Calculated properties

r2SCAN predicts that ZrSnS3Te (space group P1) (1 + 1 superlattice) has an average bond length from Zr to its 4 closest atoms of 2.510 Å.